Calculated properties

When SrGaSn [P63/mmc] is calculated with PBEsol with spin–orbit coupling, the resistivity rise at 300 K is 0.35 % per K, the resistivity at 77 K is 11 μΩ cm, the resistivity of 8nm wire along best of three axes at 300 K is 120 μΩ cm, the current weighted mean free path at 300 K is 12 nm, the Drude lifetime at 300 K is 22 fs and the electronic thermal conductivity by Wiedemann Franz at 300 K is 13 W/(m K).
We ran r2SCAN on V<sub>8</sub>Nb<sub>3</sub>Ti [P3m1, No. 156] and found that its resistivity rise at 300 K is 0.37 % per K, its resistivity at 77 K is 16 μΩ cm, its resistivity of 8nm wire along best of three axes at 300 K is 120 μΩ cm, its current weighted mean free path at 300 K is 1.3 nm, its Drude lifetime at 300 K is 6.9 fs and its electronic thermal conductivity by Wiedemann Franz at 300 K is 6.1 W/(m K).
We ran r2SCAN on Ga<sub>2</sub>InAu<sub>2</sub> [P6<sub>3</sub>/mmc, No. 194] and found that its resistivity rise at 300 K is 0.35 % per K, its resistivity at 77 K is 2.5 μΩ cm, its resistivity of 8nm wire along best of three axes at 300 K is 22 μΩ cm, its current weighted mean free path at 300 K is 11 nm, its Drude lifetime at 300 K is 9.4 fs and its electronic thermal conductivity by Wiedemann Franz at 300 K is 61 W/(m K).
When Sn<sub>2</sub>PdRhBa [P4/nmm, No. 129] is calculated with r2SCAN, the resistivity rise at 300 K is 0.35 % per K, the resistivity at 77 K is 5.3 μΩ cm, the resistivity of 8nm wire along best of three axes at 300 K is 39 μΩ cm, the current weighted mean free path at 300 K is 8.3 nm, the Drude lifetime at 300 K is 12 fs and the electronic thermal conductivity by Wiedemann Franz at 300 K is 29 W/(m K).
When CsCl-type NiSi is calculated with r2SCAN, the resistivity rise at 300 K is 0.36 % per K, the resistivity at 77 K is 3.5 μΩ cm, the resistivity of 8nm wire along best of three axes at 300 K is 32 μΩ cm, the current weighted mean free path at 300 K is 6.6 nm, the Drude lifetime at 300 K is 7.3 fs and the electronic thermal conductivity by Wiedemann Franz at 300 K is 38 W/(m K).
When B2 RhSc is calculated with r2SCAN, the resistivity rise at 300 K is 0.37 % per K, the resistivity at 77 K is 0.53 μΩ cm, the resistivity of 8nm wire along best of three axes at 300 K is 24 μΩ cm, the current weighted mean free path at 300 K is 50 nm, the Drude lifetime at 300 K is 65 fs and the electronic thermal conductivity by Wiedemann Franz at 300 K is 200 W/(m K).
When AuCu3-type Pb<sub>3</sub>La is calculated with PBEsol with spin–orbit coupling, the resistivity rise at 300 K is 0.34 % per K, the resistivity at 77 K is 9.6 μΩ cm, the resistivity of 8nm wire along best of three axes at 300 K is 59 μΩ cm, the current weighted mean free path at 300 K is 3.6 nm, the Drude lifetime at 300 K is 4.6 fs and the electronic thermal conductivity by Wiedemann Franz at 300 K is 17 W/(m K).
When InAuPr [P-62m, No. 189] is calculated with r2SCAN, the resistivity rise at 300 K is 0.34 % per K, the resistivity at 77 K is 11 μΩ cm, the resistivity of 8nm wire along best of three axes at 300 K is 34 μΩ cm, the current weighted mean free path at 300 K is 6.1 nm, the Drude lifetime at 300 K is 11 fs and the electronic thermal conductivity by Wiedemann Franz at 300 K is 15 W/(m K).